We ran PBEsol on Ba₂LaSbO₆ (#148) (-1% biaxial strain in the (0001) plane) and found that its strain component in the direction normal to (0001) is 1.139 %.
We ran HSE06 on PbCdSTe (R3m) (-3% biaxial strain in the (0001) plane) and found that its strain component in the direction normal to (0001) is 2.977 %.
When MoNi₇ (#187) (+0.5% biaxial strain in the (0001) plane) is calculated with r²SCAN, the strain component in the direction normal to (0001) is -0.364 %.
We ran r2SCAN+D3(BJ) on Ta2SnS4Se2 (P3m1) (+1.2% biaxial strain in the (0001) plane) and found that its strain component in the direction normal to (0001) is -0.286 %.
When TiMoS₄ (#187) (-1% biaxial strain in the (0001) plane) is calculated with r2SCAN+D3(BJ), the strain component in the direction normal to (0001) is 0.371 %.
We ran PBEsol on CrMoCN (#156) (-2% biaxial strain in the (0001) plane) and found that its strain component in the direction normal to (0001) is 1.010 %.
When PdAu3Sn6 (P3m1) (-2.4% biaxial strain in the (0001) plane) is calculated with r²SCAN, the strain component in the direction normal to (0001) is 2.866 %.
We ran r2SCAN+rVV10 on Hf₂Zr₂SSe₇ (#156) (+1.5% biaxial strain in the (0001) plane) and found that its strain component in the direction normal to (0001) is -0.732 %.